Q: What does r2SCAN give for near-interface C_Si in SiO2/4H-SiC (polar faces) (1.4 Å into the 4H-SiC from interface 2, the C face, (000-1), of 4H-SiC against SiO2) (remark: one site in one model; one charge is only metastable; includes a wider rearrangement of the stack; the same calculation in HSE06 missed its lab check)?
A: The 0/-2 CTL referenced to the 4H-SiC VBM is 2.94 eV and the -1/-2 CTL referenced to the 4H-SiC VBM is 2.89 eV.